According to hybrid DFT (HSE06), TiMg2O4 in Imma, No. 74 has a magnetization M of 0.00 Bohr magnetons per atom. At the DFT (r2SCAN) level, SrAu2Cd2 in I4/mmm shows a magnetization M of 0.00 Bohr magnetons per atom. At the r²SCAN+U level, MnRb2Cl5 in Cmcm, No. 63 (remark: the magnetic order is undecided) shows a magnetization M of 0.50 Bohr magnetons per atom. According to DFT (PBE), SiB2O5 in I-4, No. 82 has a magnetization M of 0.00 Bohr magnetons per atom. At the r²SCAN+rVV10 level, BiCs3Cl6 in I4/m, No. 87 shows a magnetization M of 0.00 Bohr magnetons per atom. According to DFT (r2SCAN), Li3Ru5Si2 in R-3m has a magnetization M of 0.00 Bohr magnetons per atom. At the r²SCAN+U level, U2LiO6 in R3, No. 146 (remark: the magnetic order is undecided) shows a magnetization M of 0.11 Bohr magnetons per atom. At the DFT (PBE) level, PtIrTmSi2 in P4/nmm, No. 129 (remark: 4f moments left out) shows a magnetization M of 0.00 Bohr magnetons per atom.